Calculated properties

Crystal  Symmetry  Functional  Computed band gap [eV]
tetragonal Zn4As2IBr  I-4  GW (G₀W₀@HSE06)  2.58